orthorhombic Ag2 Al4 Cu1 [Imm2, #44]; PET-OMat-S (machine-learned potential) (remark: without LO-TO splitting); highest optical phonon frequency at Γ: 306 cm-1
monoclinic Ag2 Rh1 Sr4 [C2/m, #12]; DFT-PBEsol (remark: without LO-TO splitting); highest optical phonon frequency at Γ: 144 cm-1